Simulation summary

RPBE on r²SCAN geometries run on TiAlN2 [I41/amd], Co_i, an ordered alloy (remark: not checked against measurements) finished: solution energy of Co relative to bulk Co = 5.77 eV
optB86b-vdW on r²SCAN geometries run on niobium(III) nitride [P-6m2], Cu_N (remark: not checked against measurements) finished: heat of solution of copper (references: bulk Cu, N2) = 8.13 eV
r²SCAN+rVV10 on rescaled r²SCAN geometries run on copper dialuminide [I4/mcm], C bound to the Cu vacancy, C next to 5 Al, including the vacancy's formation, C taken from CH4 with release of H2, removed Cu referred to the pure element (remark: not checked against measurements) finished: heat of solution without zero-point correction = 3.14 eV, solution energy including r2SCAN zero-point energy = 2.57 eV
r²SCAN+rVV10 on rescaled r²SCAN geometries run on trimolybdenum silicide [Pm-3n], O bound to the Mo vacancy, O next to 1 Si and 2 Mo, including the vacancy's formation, O taken from H2O with release of H2, removed Mo referred to the pure element (remark: not checked against measurements) finished: heat of solution without zero-point correction = 3.17 eV, solution energy including r2SCAN zero-point energy = 2.94 eV
r²SCAN+rVV10 on r²SCAN geometries run on single interstitial Be atom in a-Si3N4, charge +1, Fermi level at mid-gap, mean over cells' lowest sites (remark: not checked against measurements; a learned potential made the glass; the guest binds to a flaw of the glass in some cells; charge or spin leaves the guest in some cells) finished: solution energy relative to bulk Be = -0.35 eV, solution energy with a gas-phase Be atom as reference = -4.24 eV
RPBE on rescaled r²SCAN geometries run on titanium monoaluminide [P4/mmm], N bound to the Ti vacancy, N next to 2 Al and 3 Ti, including the vacancy's formation, N taken from N2 gas, removed Ti referred to the pure element (remark: not checked against measurements; run without spin, though r2SCAN would give the crystal moments; a site further from the vacancy may bind it more) finished: heat of solution without zero-point correction = 0.11 eV, solution energy including r2SCAN zero-point energy = 0.13 eV
r²SCAN on r²SCAN+rVV10 geometries run on densified amorphous SiO2, one triplet O2 molecule, at one cell's lowest site, centred 2.79 Å from the nearest atom of the undisturbed glass, closest contact O to O 2.75 Å (remark: not checked against measurements; the glass is a bond-switching model; the search can miss sites where the gas takes an electron or reacts) finished: solution energy E_sol (gas-phase reference, negative = bound) = 0.00 eV
RPBE on rescaled r²SCAN geometries run on nickel monosilicide [Pnma], P bound to the Ni vacancy, P next to 5 Ni and 3 Si, one Si atom moved from its own site to a site of Ni, including the vacancy's formation, P taken from P2 gas, removed Ni referred to the pure element (remark: not checked against measurements) finished: heat of solution without zero-point correction = 2.06 eV, solution energy including r2SCAN zero-point energy = 2.10 eV
DD-PBE0 on r²SCAN geometries run on interstitial La atom in sp²-bonded a-BN, charge +3, Fermi level at mid-gap, mean over cells' lowest sites (remark: not checked against measurements; the glass is a bond-switching model; the glass settled further in some cells) finished: solution energy with a gas-phase La atom as reference = -5.43 eV
PBEsol on r²SCAN geometries run on an extra Mo atom in amorphous Al2O3, charge +3, Fermi level at mid-gap, mean over cells' lowest sites (remark: not checked against measurements; a learned potential made the glass; the glass settled further in some cells; this method may prefer other sites) finished: solution energy relative to bulk Mo = 2.60 eV, solution energy with a gas-phase Mo atom as reference = -4.52 eV
PBEsol on r²SCAN geometries run on zirconium boride [P6/mmm], Ru_Zr, rich limits set by the pure elements or spontaneous vacancies, ignoring other compounds (remark: not checked against measurements; may not be converged with the cell's size) finished: E_sol(Ru), Zr-rich, μ_Ru = E_bulk(Ru) = 4.54 eV, E_sol(Ru), B-rich, μ_Ru = E_bulk(Ru) = 1.29 eV
r2SCAN run on tantalum(IV) carbide [Fm-3m], Cu_Ta (remark: not checked against measurements) finished: dissolution energy of Cu with elemental bulk Cu and Ta as reference states = 3.92 eV
DD-PBE0 on r²SCAN geometries run on single interstitial Cu atom in a-HfAl2O5, charge -1, Fermi level at mid-gap, mean over cells' lowest sites (remark: not checked against measurements; a learned potential made the glass; the glass settled further in some cells) finished: solution energy with a gas-phase Cu atom as reference = 0.60 eV
r2SCAN run on Ta2AlC [P63/mmc], Ru_Al (remark: not checked against measurements) finished: dissolution energy of Ru with elemental bulk Ru and Al as reference states = 0.97 eV
PBEsol on r²SCAN geometries run on single interstitial Ru atom in a-Si3N4, charge -1, Fermi level at mid-gap, mean over cells' lowest sites (remark: not checked against measurements; a learned potential made the glass; the guest binds to a flaw of the glass in some cells) finished: solution energy relative to bulk Ru = 2.66 eV, solution energy with a gas-phase Ru atom as reference = -5.11 eV
HSE06 on r²SCAN geometries run on an extra Zn atom in amorphous Al2O3, charge 0, mean over cells' lowest sites (remark: not checked against measurements; a learned potential made the glass) finished: solution energy with a gas-phase Zn atom as reference = 0.81 eV
rev-vdW-DF2 on r²SCAN+rVV10 geometries run on HfSiO4 in the amorphous state, one Ar atom, at one cell's lowest site, centred 3.32 Å from the nearest atom of the undisturbed glass, closest contact Ar to O 3.37 Å (remark: not checked against measurements; a learned potential made the glass) finished: solution energy E_sol (gas-phase reference, negative = bound) = -0.27 eV
PBEsol on r²SCAN geometries run on TiAl3 [I4/mmm], Zn on Ti's site (remark: not checked against measurements) finished: dissolution energy of Zn with elemental bulk Zn and Ti as reference states = 2.33 eV
PBEsol on rescaled r²SCAN geometries run on tantalum(III) nitride [P-6m2], C_i, most stable site, C taken from CH4 with release of H2 (remark: not checked against measurements) finished: heat of solution without zero-point correction = 7.01 eV, solution energy including r2SCAN zero-point energy = 6.50 eV
PBEsol on r²SCAN geometries run on single interstitial Cu atom in a-Zr2Al2O7, charge +2, Fermi level at mid-gap, mean over cells' lowest sites (remark: not checked against measurements; a learned potential made the glass; the glass settled further in some cells) finished: solution energy relative to bulk Cu = 1.68 eV, solution energy with a gas-phase Cu atom as reference = -2.39 eV
rev-vdW-DF2 on r²SCAN+rVV10 geometries run on ZrO2 in the amorphous state, one He atom, at one cell's lowest site, centred 2.43 Å from the nearest atom of the undisturbed glass, closest contact He to Zr 2.48 Å (remark: not checked against measurements; a learned potential made the glass) finished: solution energy E_sol (gas-phase reference, negative = bound) = 0.23 eV
PBE0-D3(BJ) on r²SCAN+rVV10 geometries run on amorphous SiO2 network averaging 1/6 OH group per Si atom (model stoichiometry Si36O75H6), one CO2 molecule, at one cell's lowest site, centred 3.02 Å from the nearest atom of the undisturbed glass, closest contact O to O 2.83 Å (remark: not checked against measurements; the glass is a bond-switching model) finished: solution energy E_sol (gas-phase reference, negative = bound) = -0.27 eV
rev-vdW-DF2 on r²SCAN+rVV10 geometries run on amorphous Si44O66 (SiOₓ, x = 1.5), one H2O molecule, at one cell's lowest site, centred 2.69 Å from the nearest atom of the undisturbed glass, closest contact H to O 1.88 Å (remark: not checked against measurements; the glass is a bond-switching model) finished: solution energy E_sol (gas-phase reference, negative = bound) = -0.58 eV
PBEsol on rescaled r²SCAN geometries run on Ni3Al [Pm-3m], interstitial C, most stable site, C next to 6 Ni, C taken from diamond (remark: not checked against measurements; run without spin, though r2SCAN would give the crystal moments) finished: heat of solution without zero-point correction = -0.57 eV
RPBE on rescaled r²SCAN geometries run on ruthenium monosilicide [Pm-3m], B bound to the Si vacancy, B next to 4 Ru and 1 Si, including the vacancy's formation, B taken from α-rhombohedral B, removed Si referred to the pure element (remark: not checked against measurements) finished: heat of solution without zero-point correction = 1.61 eV
PBEsol on r²SCAN geometries run on an extra Ga atom in organosilicate glass (SiCOH) with one methyl group to each Si, charge +2, Fermi level at mid-gap, mean over cells' lowest sites (remark: not checked against measurements; the glass is a bond-switching model) finished: solution energy relative to bulk Ga = 5.08 eV, solution energy with a gas-phase Ga atom as reference = 2.02 eV
r2SCAN run on OsAl [Pm-3m], F bound to the Al vacancy, F next to 2 Al, one Os atom moved from its own site to a site of Al, including the vacancy's formation, F taken from HF with release of H2, removed Al referred to the pure element (remark: not checked against measurements) finished: heat of solution without zero-point correction = 3.89 eV, heat of solution with zero-point correction = 3.81 eV
PBEsol on r²SCAN geometries run on hexagonal WC (tungsten carbide) [P-6m2, hexagonal], C-site Mn, chemical potentials bounded by the elemental phases or spontaneous vacancy formation, competing compounds not considered (remark: not checked against measurements) finished: E_sol(Mn), W-rich, μ_Mn = E_bulk(Mn) = 4.78 eV, E_sol(Mn), C-rich, μ_Mn = E_bulk(Mn) = 5.27 eV
PBEsol on rescaled r²SCAN geometries run on gold dialuminide [Fm-3m], F bound to the Al vacancy, F next to 1 Al, including the vacancy's formation, F taken from HF with release of H2, removed Al referred to the pure element (remark: not checked against measurements; it has a very soft mode at the vacancy, so its vibrations are rough) finished: solution energy including r2SCAN zero-point energy = 2.13 eV
PBEsol on r²SCAN geometries run on an extra Au atom in hydrogenated amorphous silicon, with 10% H, charge -1, Fermi level at mid-gap, mean over cells' lowest sites (remark: not checked against measurements; a learned potential made the glass) finished: solution energy relative to bulk Au = -0.51 eV, solution energy with a gas-phase Au atom as reference = -4.25 eV
PBEsol on r²SCAN geometries run on interstitial Ru in a-Si:H with 10 at.% H, charge +2, Fermi level at mid-gap, mean over cells' lowest sites (remark: not checked against measurements; a learned potential made the glass; charge or spin leaves the guest in some cells; the glass settled further in some cells) finished: solution energy relative to bulk Ru = 0.34 eV, solution energy with a gas-phase Ru atom as reference = -7.43 eV
r²SCAN+rVV10 on r²SCAN geometries run on isolated Li atom dissolved in a-SiOC (9% C, no H), charge +1, Fermi level at mid-gap, mean over cells' lowest sites (remark: not checked against measurements; the glass is a bond-switching model) finished: solution energy relative to bulk Li = -1.76 eV, solution energy with a gas-phase Li atom as reference = -3.38 eV